Computed values

HSE06+D3 gives Zr_{Sn} (6-fold site) in Sn3O4 (P21/c) (doped with 16.7% zirconium) a lattice constant a of 8.147 Å, a lattice constant b of 4.880 Å, a lattice constant c of 5.811 Å, a mean distance from the doped site to its 6 nearest neighbours of 2.099 Å and a change in volume per atom of 1.419 %.
GGA-PBEsol predicts that IrCo3Si2 (Pmc21) has a lattice constant a of 3.724 Å, a lattice constant b of 7.050 Å, a lattice constant c of 5.112 Å, a density of 10.52 g/cm³, a mean distance to the nearest neighbour of 2.297 Å and a mean distance from Ir to its 13 nearest neighbours of 2.604 Å.
r²SCAN gives Si_{Al} in InGaAl2N4 (I-42m) (1 out of 8) a lattice constant a of 4.559 Å, a lattice constant c of 9.083 Å, a mean distance from the doped site to its 4 nearest neighbours of 1.795 Å and a change in volume per atom of 0.027 %.
r²SCAN predicts that Cu_{Zn} in SrZn2P2 (I4/mmm) (1 out of 10) has a lattice constant a of 3.941 Å, a lattice constant c of 12.69 Å, a mean distance from the doped site to its 8 nearest neighbours of 2.588 Å and a change in volume per atom of -1.556 %.
r²SCAN predicts that Pt_{Au} in NbAu2 (P6/mmm) (doped with 8.33% platinum) has a lattice constant a of 4.643 Å, a lattice constant c of 2.747 Å, a mean distance from the doped site to its 11 nearest neighbours of 2.845 Å and a change in volume per atom of -0.671 %.
GGA-PBEsol predicts that Ce_{Y} (site 3 of 4) in Ba3Y4O9 (R3) (1 out of 8) has a lattice constant a of 6.064 Å, a lattice constant c of 25.41 Å, a mean distance from the doped site to its 6 nearest neighbours of 2.359 Å and a change in volume per atom of 1.017 %.
r²SCAN gives In substituting for Mg in MgLaY (I4mm) (1 in 9) a lattice constant a of 3.816 Å, a lattice constant c of 13.06 Å, a mean distance from the doped site to its 12 nearest neighbours of 3.486 Å and a change in volume per atom of -0.092 %.
r²SCAN gives Cd_{Sc} in ScBi2InO6 (R3) (doped with 14.3% cadmium) a lattice constant a of 5.813 Å, a lattice constant c of 14.53 Å, a mean distance from the doped site to its 6 nearest neighbours of 2.301 Å and a change in volume per atom of 0.255 %.
r²SCAN gives Lu_{Zr} in zircon (ZrSiO4) (1 out of 8) a lattice constant a of 6.648 Å, a lattice constant c of 6.005 Å, a mean distance from the doped site to its 8 nearest neighbours of 2.281 Å and a change in volume per atom of 1.010 %.
r²SCAN predicts that TaMo3 (P4/mmm) has a lattice constant a of 3.179 Å and a lattice constant c of 12.78 Å.
r²SCAN predicts that Pt_{Ru} in SrRu2O6 (P-31m) (1 out of 6) has a lattice constant a of 5.267 Å, a lattice constant c of 5.149 Å, a mean distance from the doped site to its 6 nearest neighbours of 1.992 Å and a change in volume per atom of 0.620 %.
r²SCAN gives La_{Y} (next to 1 C, 2 P and 3 S) in Y8CP3S4 (R-3m) (1 out of 16) a lattice constant a of 7.868 Å, a lattice constant c of 19.38 Å, a mean distance from the doped site to its 6 nearest neighbours of 2.867 Å and a change in volume per atom of 1.354 %.
HSE predicts that Al2PSb (Pmc21) has a lattice constant a of 4.095 Å, a lattice constant b of 7.110 Å, a lattice constant c of 6.740 Å, a density of 3.499 g/cm³, a mean distance to the nearest neighbour of 2.449 Å and a shortest distance between two atoms of 2.378 Å.
r²SCAN predicts that Ge substituting for As (site 3 of 7) in In4GaAl2As7 (Cm) (1 in 21) has a lattice constant a of 13.88 Å, a lattice constant b of 4.188 Å, a lattice constant c of 12.55 Å, a mean distance from the doped site to its 4 nearest neighbours of 2.498 Å and a change in volume per atom of 0.167 %.
r²SCAN predicts that Cu_{Pt} in NbRuPt2 (P4/mmm) (doped with 6.25% copper) has a lattice constant a of 3.854 Å, a lattice constant c of 4.055 Å, a mean distance from the doped site to its 12 nearest neighbours of 2.746 Å and a change in volume per atom of -0.552 %.
r²SCAN gives LaAg3Sb2 (P-3m1) a lattice constant a of 4.685 Å, a lattice constant c of 7.551 Å, a density of 8.168 g/cm³, a mean distance to the nearest neighbour of 2.920 Å and a shortest distance between two atoms of 2.834 Å.